DFT results

harmonic transition-state theory on rev-vdW-DF2 predicts that the reaction Ru(EtCp)(dmpd)* + H* → Ru(dmpd)* + EtCpH* on Ru(0001) precovered with 5.0 H per nm² (1.59 nm² cell, EtCpH: 1-ethylcyclopentadiene, dmpd: 2,4-dimethylpentadienyl) (remark: this method missed its lab check on clean surfaces' barriers; the search may have missed a lower arrangement of the layer; the path may rise further; only an estimate, as no saddle converged; may be too fast, as any rise to the separated fragments isn't counted) has a log₁₀(k1/s⁻¹), forward step, per site with θ = 1 for each adsorbed reactant, T = 200 °C of 0.6, a log₁₀(k1/s⁻¹), forward step, per site with θ = 1 for each adsorbed reactant, T = 300 °C of 2.8 and a log₁₀(k1/s⁻¹), forward step, per site with θ = 1 for each adsorbed reactant, T = 400 °C of 4.3.